First-principles data

1. hcp lead (space group P63/mmc, no. 194), (10-10) single crystal, transport along [-12-10], fully diffuse surface scattering (p = 0): r2SCAN + a Boltzmann size-effect model (remark: the phonons aren't converged; the lattice has imaginary phonons at 295 K in one or more functionals) resistivity at 295 K for a film thickness of 5 nm 38.4 μΩ cm, resistivity at 295 K for a film thickness of 10 nm 32.6 μΩ cm, resistivity at 295 K for a film thickness of 20 nm 29.9 μΩ cm
2. Al2 Li1 Rh1 (space group Fm-3m, no. 225), (111) single crystal, transport along [10-1], fully diffuse surface scattering (p = 0): r2SCAN + a Boltzmann size-effect model (remark: not checked against measurements; its bulk resistivity comes from a calculation that missed its lab check) resistivity at 295 K for a film thickness of 5 nm 17.0 μΩ cm, resistivity at 295 K for a film thickness of 10 nm 12.7 μΩ cm, resistivity at 295 K for a film thickness of 20 nm 10.5 μΩ cm
3. CrB-type zirconium monosilicide, (011) single crystal, in-plane transport perpendicular to [100], fully diffuse surface scattering (p = 0): r2SCAN + a Boltzmann size-effect model (remark: not checked against measurements; its bulk resistivity comes from a calculation that missed its lab check) resistivity at 295 K for a film thickness of 5 nm 35.3 μΩ cm, resistivity at 295 K for a film thickness of 10 nm 25.0 μΩ cm, resistivity at 295 K for a film thickness of 20 nm 19.3 μΩ cm
4. Li2AgIn (space group F-43m), averaged over orientations, single crystal with fully diffuse surfaces: PBEsol + a Boltzmann size-effect model (remark: not checked against measurements; its bulk resistivity comes from a calculation that missed its lab check) resistivity at 295 K for a film thickness of 5 nm 16.3 μΩ cm, resistivity at 295 K for a film thickness of 10 nm 12.1 μΩ cm, resistivity at 295 K for a film thickness of 20 nm 9.75 μΩ cm, resistivity at 295 K for a film thickness of 50 nm 8.34 μΩ cm
5. Ni3 Sn1 (space group Pmmn, no. 59), upper face (111), I parallel to the (111) plane and ⊥ [10-1], single grain, diffuse surfaces (p = 0), lattice parameters with a less than b: r2SCAN + a Boltzmann size-effect model (remark: not checked against measurements; its bulk resistivity comes from a calculation that missed its lab check) resistivity at 295 K for a film thickness of 5 nm 19.2 μΩ cm, resistivity at 295 K for a film thickness of 10 nm 14.1 μΩ cm, resistivity at 295 K for a film thickness of 20 nm 11.4 μΩ cm
6. Ag1 Ca1 (space group Cmcm, no. 63), (101) single crystal, transport along [10-1], fully diffuse surface scattering (p = 0): r2SCAN + a Boltzmann size-effect model (remark: not checked against measurements; its bulk resistivity comes from a calculation that missed its lab check) resistivity at 295 K for a film thickness of 5 nm 30.7 μΩ cm, resistivity at 295 K for a film thickness of 10 nm 21.1 μΩ cm, resistivity at 295 K for a film thickness of 20 nm 15.8 μΩ cm
7. hcp magnesium (space group P63/mmc, no. 194), (10-11) single crystal, in-plane transport perpendicular to [-12-10], fully diffuse surface scattering (p = 0): r2SCAN + a Boltzmann size-effect model resistivity at 295 K for a film thickness of 5 nm 12.4 μΩ cm, resistivity at 295 K for a film thickness of 10 nm 8.50 μΩ cm, resistivity at 295 K for a film thickness of 20 nm 6.27 μΩ cm
8. Ti2AlN (space group P63/mmc), averaged over orientations, single crystal with fully diffuse surfaces: RPBE + a Boltzmann size-effect model (remark: not checked against measurements; its bulk resistivity comes from a calculation that missed its lab check) resistivity at 295 K for a film thickness of 5 nm 35.1 μΩ cm, resistivity at 295 K for a film thickness of 10 nm 27.8 μΩ cm, resistivity at 295 K for a film thickness of 20 nm 24.0 μΩ cm, resistivity at 295 K for a film thickness of 50 nm 21.8 μΩ cm
9. C40 tantalum disilicide, monocrystalline, zero surface specularity, mean over crystallographic orientations: r2SCAN + SOC + a Boltzmann size-effect model (remark: not checked against measurements; its bulk resistivity comes from a calculation that missed its lab check) resistivity at 295 K for a film thickness of 5 nm 55.6 μΩ cm, resistivity at 295 K for a film thickness of 10 nm 44.6 μΩ cm, resistivity at 295 K for a film thickness of 20 nm 38.8 μΩ cm, resistivity at 295 K for a film thickness of 50 nm 35.4 μΩ cm
10. CsCl-type OsAl, monocrystalline, zero surface specularity, mean over crystallographic orientations: r2SCAN + a Boltzmann size-effect model (remark: not checked against measurements; its bulk resistivity comes from a calculation that missed its lab check) resistivity at 295 K for a film thickness of 5 nm 12.1 μΩ cm, resistivity at 295 K for a film thickness of 10 nm 9.27 μΩ cm, resistivity at 295 K for a film thickness of 20 nm 7.79 μΩ cm, resistivity at 295 K for a film thickness of 50 nm 6.94 μΩ cm
11. ScRh3 (space group Pm-3m), (111) top surface, current in that plane and perpendicular to [10-1], single crystal with fully diffuse surfaces: r2SCAN + a Boltzmann size-effect model (remark: not checked against measurements; its bulk resistivity comes from a calculation that missed its lab check) resistivity at 295 K for a film thickness of 5 nm 21.5 μΩ cm, resistivity at 295 K for a film thickness of 10 nm 17.9 μΩ cm, resistivity at 295 K for a film thickness of 20 nm 15.9 μΩ cm
12. Al2 Pd1 (space group Fm-3m, no. 225), (001) single crystal, in-plane transport perpendicular to [110], fully diffuse surface scattering (p = 0): r2SCAN + a Boltzmann size-effect model (remark: not checked against measurements; its bulk resistivity comes from a calculation that missed its lab check) resistivity at 295 K for a film thickness of 5 nm 14.4 μΩ cm, resistivity at 295 K for a film thickness of 10 nm 10.6 μΩ cm, resistivity at 295 K for a film thickness of 20 nm 8.44 μΩ cm
13. ScNi (space group Pm-3m), (110) top surface, current in that plane and perpendicular to [001], single crystal with fully diffuse surfaces: r2SCAN + a Boltzmann size-effect model (remark: not checked against measurements; its bulk resistivity comes from a calculation that missed its lab check) resistivity at 295 K for a film thickness of 5 nm 18.8 μΩ cm, resistivity at 295 K for a film thickness of 10 nm 13.4 μΩ cm, resistivity at 295 K for a film thickness of 20 nm 10.6 μΩ cm
14. C49 TiSi2 (space group Cmcm), (101) top surface, current along [10-1], single crystal with fully diffuse surfaces: r2SCAN + a Boltzmann size-effect model (remark: not checked against measurements; its bulk resistivity comes from a calculation that missed its lab check) resistivity at 295 K for a film thickness of 5 nm 35.0 μΩ cm, resistivity at 295 K for a film thickness of 10 nm 24.5 μΩ cm, resistivity at 295 K for a film thickness of 20 nm 18.8 μΩ cm
15. Ca1 Zn5 (space group P6/mmm, no. 191), monocrystalline, zero surface specularity, mean over crystallographic orientations: r2SCAN + a Boltzmann size-effect model (remark: not checked against measurements; its bulk resistivity comes from a calculation that missed its lab check) resistivity at 295 K for a film thickness of 5 nm 25.2 μΩ cm, resistivity at 295 K for a film thickness of 10 nm 18.8 μΩ cm, resistivity at 295 K for a film thickness of 20 nm 15.5 μΩ cm, resistivity at 295 K for a film thickness of 50 nm 13.6 μΩ cm
16. L10 PtCd, monocrystalline, zero surface specularity, mean over crystallographic orientations: RPBE + a Boltzmann size-effect model (remark: not checked against measurements; its bulk resistivity comes from a calculation that missed its lab check) resistivity at 295 K for a film thickness of 5 nm 15.2 μΩ cm, resistivity at 295 K for a film thickness of 10 nm 10.4 μΩ cm, resistivity at 295 K for a film thickness of 20 nm 7.70 μΩ cm, resistivity at 295 K for a film thickness of 50 nm 5.89 μΩ cm
17. D022 TaPd3 (space group I4/mmm), (001) top surface, current in that plane and perpendicular to [100], single crystal with fully diffuse surfaces: r2SCAN + a Boltzmann size-effect model (remark: not checked against measurements; its bulk resistivity comes from a calculation that missed its lab check) resistivity at 295 K for a film thickness of 5 nm 20.2 μΩ cm, resistivity at 295 K for a film thickness of 10 nm 15.1 μΩ cm, resistivity at 295 K for a film thickness of 20 nm 12.1 μΩ cm
18. LuPdAl (space group P-62m), (10-10) top surface, current in that plane and perpendicular to [0001], single crystal with fully diffuse surfaces: PBEsol + a Boltzmann size-effect model (remark: not checked against measurements; its bulk resistivity comes from a calculation that missed its lab check; the lattice has imaginary phonons at 295 K in one or more functionals) resistivity at 295 K for a film thickness of 5 nm 56.2 μΩ cm, resistivity at 295 K for a film thickness of 10 nm 47.5 μΩ cm, resistivity at 295 K for a film thickness of 20 nm 43.0 μΩ cm
19. pentatitanium trisilicide (space group P63/mcm, no. 193), (11-20) single crystal, in-plane transport perpendicular to [0001], fully diffuse surface scattering (p = 0): r2SCAN + a Boltzmann size-effect model (remark: not checked against measurements; its bulk resistivity comes from a calculation that missed its lab check) resistivity at 295 K for a film thickness of 5 nm 84.0 μΩ cm, resistivity at 295 K for a film thickness of 10 nm 72.1 μΩ cm, resistivity at 295 K for a film thickness of 20 nm 66.1 μΩ cm
20. h-Al2Ti, upper face (111), I parallel to the (111) plane and ⊥ [10-1], single grain, diffuse surfaces (p = 0), lattice parameters with a less than b: r2SCAN + a Boltzmann size-effect model (remark: not checked against measurements; its bulk resistivity comes from a calculation that missed its lab check) resistivity at 295 K for a film thickness of 5 nm 40.0 μΩ cm, resistivity at 295 K for a film thickness of 10 nm 28.6 μΩ cm, resistivity at 295 K for a film thickness of 20 nm 22.4 μΩ cm
21. Be2 Ta3 (space group P4/mbm, no. 127), (101) single crystal, in-plane transport perpendicular to [010], fully diffuse surface scattering (p = 0): r2SCAN + a Boltzmann size-effect model (remark: not checked against measurements; its bulk resistivity comes from a calculation that missed its lab check; the phonons aren't converged) resistivity at 295 K for a film thickness of 5 nm 47.0 μΩ cm, resistivity at 295 K for a film thickness of 10 nm 40.6 μΩ cm, resistivity at 295 K for a film thickness of 20 nm 37.5 μΩ cm
22. Ca1 Cu2 Si2 (space group I4/mmm, no. 139), (101) single crystal, in-plane transport perpendicular to [010], fully diffuse surface scattering (p = 0): r2SCAN + a Boltzmann size-effect model (remark: not checked against measurements; its bulk resistivity comes from a calculation that missed its lab check) resistivity at 295 K for a film thickness of 5 nm 16.2 μΩ cm, resistivity at 295 K for a film thickness of 10 nm 11.9 μΩ cm, resistivity at 295 K for a film thickness of 20 nm 9.56 μΩ cm
23. Ga1 Li2 Pt1 (space group F-43m, no. 216), monocrystalline, zero surface specularity, mean over crystallographic orientations: RPBE + a Boltzmann size-effect model (remark: not checked against measurements; its bulk resistivity comes from a calculation that missed its lab check) resistivity at 295 K for a film thickness of 5 nm 18.3 μΩ cm, resistivity at 295 K for a film thickness of 10 nm 14.0 μΩ cm, resistivity at 295 K for a film thickness of 20 nm 11.8 μΩ cm, resistivity at 295 K for a film thickness of 50 nm 10.5 μΩ cm
24. Heusler LuCu2In, monocrystalline, zero surface specularity, mean over crystallographic orientations: PBEsol + a Boltzmann size-effect model (remark: not checked against measurements; its bulk resistivity comes from a calculation that missed its lab check) resistivity at 295 K for a film thickness of 5 nm 27.1 μΩ cm, resistivity at 295 K for a film thickness of 10 nm 20.5 μΩ cm, resistivity at 295 K for a film thickness of 20 nm 17.1 μΩ cm, resistivity at 295 K for a film thickness of 50 nm 15.0 μΩ cm